Calculated properties

Compound  Symmetry  Method  Atomic volume [Å³/atom]
monoclinic Lu₂RuO₅  C2/m, No. 12  HSE  12.6